Computed values

Compound & Space group & Theory & Remark & Mixing energy relative to Ni$_2$AuZn and Pd$_2$AuZn in the P4/mmm structure [meV/atom] \\
\hline
NiPdAuZn & Pmmm, No. 47 & DFT (PBEsol) & doubtful: the cell and its end members may not have kept one structure & 4.010 \\